Calculated properties

DFT-PBEsol run on ZrAl4C4 (space group P-3m1) finished: 300 K nanowire resistivity for a square cross section 8 nm on a side = 64.7 uOhm cm
DFT-PBEsol run on Zr2MoIn (space group P4/mmm) finished: 300 K nanowire resistivity for a square cross section 8 nm on a side = 42.0 uOhm cm